Cl_{O} in SrLu₂O₄ (strontium lutetium oxide) (I4₁/amd) (1 in 16) was studied in HSE06 hybrid DFT (remark: doubtful: it includes the strain energy of another functional's geometry), where its substitution energy equals 4.29 eV. Within SevenNet-l3i5 (machine-learned potential), Zn substituting for Ge in Mn3GeC (Pm-3m) (1 in 7) is found to have a substitution energy of -0.01 eV.